First-principles data

[hybrid DFT (HSE06)] an O vacancy near the interface of orthorhombic HfO2(100) on amorphous Al2O3, 1.0 Å into the amorphous Al2O3 from interface 2, at a site bonded to 2 Al + 1 Hf (remark: one site in one model; shallow levels aren't counted; a lower structure may be missing): stable charge with the Fermi level at the VBM of orthorhombic HfO2 = 2 e, stable charge with the Fermi level at the CBM of orthorhombic HfO2 = 0.00 e
[TASK] hydrogen at an interstitial site near the junction of orthorhombic-phase HfO₂(100) and amorphous SiO₂, site in a-SiO₂ at 0.9 Å from interface no. 1, bound to 1 O in the +1 state and to 1 Si in the -1 state (remark: one site in one model; shallow levels aren't counted): stable charge with the Fermi level at the VBM of orthorhombic HfO2 = 1 e, stable charge with the Fermi level at the CBM of orthorhombic HfO2 = -1 e